First-principles data

When a Zn atom (bonded to 4 O; 3.18 Å from the defect) at interstitial H (charge -1; as a hydroxyl; nearest metals Ga at 2.3 Å, Ga at 2.3 Å, Zn at 2.4 Å, Zn at 2.5 Å and In at 3.2 Å) in amorphous InGaZnO4 (cooled at 270 K/ps) is calculated with HSE06 on r2SCAN geometries (remark: such values missed their lab check; a learned potential made the glass; metals trap two of the electrons, and in HSE06 such forms are almost never as stable as charge +1; includes a lasting rearrangement of the glass), the ⁶⁷Zn quadrupolar coupling constant C_Q is -21.7 MHz.